Simulation summary

La₃PdIn₅ (space group #189) by PBEsol => ρph(300 K) along the most conductive axis 62.96 μΩ·cm, maximum-to-minimum directional resistivity ratio 1.06, resistivity due to phonon scattering at 77 K, calculated with Ziman's formula 12.88 μΩ·cm, relative temperature coefficient of the electron-phonon resistivity, d(ln ρ)/dT, at room temperature 0.35 % per K, Drude scattering time τ at room temperature 17.8 fs, unscreened plasma energy ħω_p calculated with the PBEsol functional 2.05 eV
NaTaB₄ (space group #191) by PBEsol => ρph(300 K) along the most conductive axis 6.73 μΩ·cm, maximum-to-minimum directional resistivity ratio 7.51, resistivity due to phonon scattering at 77 K, calculated with Ziman's formula 0.49 μΩ·cm, relative temperature coefficient of the electron-phonon resistivity, d(ln ρ)/dT, at room temperature 0.57 % per K, Drude scattering time τ at room temperature 62.8 fs, unscreened plasma energy ħω_p calculated with the PBEsol functional 2.87 eV